crystal, symmetry, theory, result
tetragonal K3PtH5, "P4/mbm, No. 127", HSE06, calculated minimum direct band gap 4.53 eV
trigonal Hf2(CN2)N2, "P-3m1, No. 164", HSE06, calculated minimum direct band gap 3.87 eV; calculated SOC-corrected band gap 3.54 eV
monoclinic CuV4O11, "Cm, No. 8", HSE06, calculated minimum direct band gap 2.98 eV; crystal density 3.84 g/cm3; E_hull (compound itself excluded from the hull) 60 meV per atom
orthorhombic RbSrBr3, "Cmcm, No. 63", HSE06, calculated minimum direct band gap 5.67 eV; calculated SOC-corrected band gap 5.55 eV